First-principles data

An In atom (neighbours O at 2.04, 2.06 and 2.10 Å; H at 1.75 Å; nearest metal Zn at 2.97 Å; 1.75 Å from the defect) at interstitial H (charge -1; as H on metal; nearest metals In at 1.7 Å, In at 1.9 Å, In at 2.7 Å, In at 2.8 Å and In at 3.4 Å) in amorphous In-Zn-O with In:Zn = 1:1 was studied in LAK ΔSCF on r²SCAN geometries (remark: not checked against measurements; a learned potential made the glass; usually not the lowest form at this charge; without the cell's charged background, about 0.2 eV higher per unit of positive charge), where its In 3d XPS binding energy shift vs. the mean over In atoms in the defect-free film equals 0.43 eV.